{"formula": "6-cation-layer rutile (P42/mnm) TiO2(101) slab in vacuum", "case": "nothing adsorbed on either face", "xc": "PBEsol on r2SCAN+rVV10 geometries", "remark": "not checked against measurements; these methods wrongly put other TiO2 phases below rutile", "energy relative to the bulk rutile (P42/mnm) phase [meV per cation]": 293.3}